When an ordered GaP0.2As0.8(11-20) slab (R3m, no. 160) (7.9 Å film) is calculated with DFT-PBEsol, the mean distance to the closest neighbouring atom is 2.404 Å, the slab thickness between the outermost nuclei is 6.570 Å and the minimum nearest-neighbour distance is 2.322 Å.
When TaSi (Cmmm) is calculated with DFT-PBE, the D(E) averaged from about 0.4 eV below to about 0.4 eV above E_F is 0.429 states/eV per atom.
We ran DFT-PBEsol on Cu1 Se2 Zn1 (R3m, no. 160) and found that its a is 3.892 Å, its cell parameter along the c axis is 19.25 Å, its ρ is 5.660 g cm⁻³, its mean distance to the closest neighbouring atom is 2.381 Å and its minimum nearest-neighbour distance is 2.362 Å.
We ran DFT-PBEsol on a film, in (001) orientation, of Hf1 O2 (about 8 Å thick, with V for the outermost Hf) and found that its conduction band minimum below the vacuum level is 4.1 eV.
We ran DFT-PBE on the (1 1 0) face of schiavinatoite (BNbO4) (8.8 Å film) and found that its conduction band minimum below the vacuum level is 5.3 eV.
We ran DFT-PBE on N5 Nb5 Ta1 Zr2 (Pmm2, no. 25) and found that its D(E) averaged from about 0.4 eV below to about 0.4 eV above E_F is 0.590 states/eV per atom.
When an ordered Mg0.25Cd0.75S(0 1 0) slab (P21/m, no. 11) (3.8 Å film) is calculated with DFT-PBEsol, the surface formation energy is 0.6 J m-2.
When an atomically thin sheet of Pt1 S3 Se3 Sn2 (Cm, no. 8) (1 layer) is calculated with rVV10, the formation energy is -0.3 eV atom⁻¹.